compound  space group  method  result
C₇H₄N₃OTl  P-1  r²SCAN+rVV10  elastic constant (C24) -7.4 GPa; elastic constant (C25) 3.5 GPa; elastic constant (C26) -4.7 GPa; elastic constant (C34) -1.1 GPa; elastic constant (C35) -3.0 GPa; elastic constant (C36) -3.8 GPa
Sc₂PtZn₁₆  R3m  DFT (r2SCAN)  mean Bader basin volume (Sc) 12.8 Å³; mean Bader basin volume (Pt) 21.5 Å³; mean Bader basin volume (Zn) 14.8 Å³